DFT results

Ag5SbS4(010) grown on Bi2Te3(0001) by r2SCAN+rVV10 -> work of separation 0.24 J/m², shortest distance across 3.38 Å, interface dipole 0.28 eV
Zr3Nb on amorphous HfO2 by DFT (r2SCAN) (remark: a learned potential made the glass; this method failed a lab check: effective work function on HfO₂) -> effective work function 3.558 eV
trigonal La2O3(01-11) (distorted by relaxation) grown on FeCo(110) by r2SCAN+rVV10 (remark: this method missed its lab check) -> static permittivity of the film's bulk crystal along the normal 24.1, electronic permittivity of the film's bulk crystal along the normal 4.51
Hf(0001)/monolayer WSe2 junction by r2SCAN+rVV10 with HSE06 band edges (remark: this method failed a lab check: a barrier's change between two contacts, against spectra) -> electron barrier 0.737 eV, hole barrier 1.012 eV
MgMoN2(10-12) grown on CdSnP2(100) by r2SCAN+rVV10 -> work of separation 1.67 J/m², shortest distance across 1.67 Å, interface dipole -0.36 eV
bilayer with PtTeS on top of PtTeSe by r2SCAN+rVV10 -> binding energy 15.65 meV/Å², spacing 3.196 Å, interface dipole 0.201 eV
HgIn(11-20) grown on ZnSnSb2(100) by r2SCAN+rVV10 (remark: this method failed a lab check: work of separation) -> work of separation 0.85 J/m²
crystalline NbSc gate on a-Al2O3, interfacial oxygen 4.5 nm⁻² by r2SCAN with HSE06 band edges (remark: a learned potential made the glass; doubtful) -> hole barrier 5.135 eV
P4/mmm Sr2Nb5O9(001) on Pn-3m SiC2N4(100) by r2SCAN+rVV10 with HSE06 band edges (remark: this method failed a lab check: a barrier's change between two metals on one substrate) -> electron barrier 1.59 eV, hole barrier 3.97 eV
Ge channel with an a-Si0.6Al0.4O1.8 dielectric by dielectric-dependent PBE0 (remark: a learned potential made the glass; this method failed its lab check) -> computed insulator gap 8.709 eV
Sr2ZnN2(001) grown on hexagonal MoS2(0001) by r2SCAN+rVV10 -> work of separation 0.73 J/m², shortest distance across 3.18 Å, interface dipole -2.91 eV
Bi(0001)–ZnF2(110) interface by r2SCAN+rVV10 -> spacing 2.32 Å
P-1 HfZrO4(110) on Fm-3m Ir(111) by r2SCAN+rVV10 (remark: an idealized interface; this method failed its lab check) -> inverse interface capacitance with relaxed ions 0.5 m²/F, added equivalent oxide thickness with relaxed ions 0.2 Å
PdSe2(001)/Li3TaO4(001) by r2SCAN+rVV10 with HSE06 band edges -> valence offset (film less substrate) 2.27 eV
Tc(0001) grown on Co2FeAl(111) by r2SCAN+rVV10 -> work of separation 4.61 J/m², shortest distance across 2.40 Å, contact potential 0.92 eV
interface of In0.3125Al0.6875As0.875Sb0.125 with In0.1875Al0.8125As0.75Sb0.25 grown on InP(001) by HSE06+SOC -> electron barrier from the first layer into the second 0.145 eV, hole barrier from the first layer into the second -0.048 eV, computed first layer's gap 1.535 eV, computed second layer's gap 1.631 eV
largely disordered AlMg on amorphous HfO2 with 4.5 O/nm² between them by r2SCAN with HSE06 band edges (remark: a learned potential made the glass; doubtful) -> hole barrier 4.77 eV
VPt3 on AlGaN2(0001) by DFT (r2SCAN) -> interface energy 1.59 J/m²
interface of β-(AlxGa1−x)2O3 (x = 0.125) with β-(InxGa1−x)2O3 (x = 0.125) grown on β-Ga2O3(010) by a dielectric-dependent hybrid+SOC (remark: this method failed a lab check: barrier for holes) -> hole barrier from the first layer into the second 0.065 eV
Y3Si5 on CdZnTe2(001) by DFT (r2SCAN) -> interface energy -0.13 J/m²
Pm-3m YbHg(110) on P21/c Pd7Se2(10-1) by r2SCAN+rVV10 -> work of separation 2.89 J/m², shortest distance across 2.66 Å, contact potential -1.59 eV
In in place of Si at the interface of NiSi(212) on Si(001), 1.69×10¹⁴ per cm² by DFT (r2SCAN) (remark: the contact is strongly strained; an idealized interface; this method failed its lab check) -> segregation energy (from the interior of Si) -1.31 eV, segregation energy (from the interior of NiSi) -0.90 eV, partition energy (inside NiSi less inside Si) -0.41 eV
Ca0.5Pb0.5ZrO3/Sr0.5Ca0.5SnO3 on Sr0.5Ca0.5SnO3(001) by a dielectric-dependent hybrid+SOC (remark: this method failed a lab check: barrier for electrons) -> electron barrier from the first layer into the second -1.452 eV
IrSi/Si(111) metal-semiconductor junction, with interfacial Sb by r2SCAN with HSE06 band edges (remark: this method failed its lab check) -> electron barrier 0.12 eV, hole barrier 1.00 eV
Hf2Te(100) grown on Ag2SO4(001) by r2SCAN+rVV10 -> shortest distance across 2.14 Å, interface dipole -0.66 eV
Ti2Ga3/c-BN(110) metal-semiconductor junction by DFT (r2SCAN) -> interface energy 3.63 J/m²
CuAlSe2(103) grown on AgAlS2(103), lattice match 2 by r2SCAN+rVV10 -> work of separation 1.73 J/m², shortest distance across 2.27 Å, interface dipole -0.41 eV
Pnma ScAlO3(100) on P213 RuSi(100) by r2SCAN+rVV10 -> work of separation 1.27 J/m², shortest distance across 1.75 Å, interface dipole -0.70 eV
CdP2(010) grown on HgCdTe2(100) [zincblende (110)] by r2SCAN+rVV10 -> work of separation 0.47 J/m², shortest distance across 2.43 Å, interface dipole -0.92 eV
interface of HgxMg1−xS (x = 0.25) with ZnxCd1−xSe (x = 0.875) grown on GaAs(001) by HSE06+SOC -> electron barrier from the first layer into the second 0.240 eV, hole barrier from the first layer into the second -0.981 eV, computed first layer's gap 2.880 eV, computed second layer's gap 2.139 eV
Si(111) grown on InSe(0001) (P-6m2) by r2SCAN+rVV10 -> shortest distance across 2.33 Å
HgCdTe2(100) [zincblende (110)]/Sr2ZnN2(001) by r2SCAN+rVV10 with HSE06 band edges -> valence offset (film less substrate) -0.68 eV, conduction offset (film less substrate) -1.87 eV